Task: estimate the MACE-MPA-0 (machine-learned potential) result for Sn3SiO8 in P-4m2, #115 (remark: doubtful: the cell and its end members may not have kept one structure).
Answer: mixing energy relative to SiO2 and SnO2 in the Fd-3m structure 30.15 meV/atom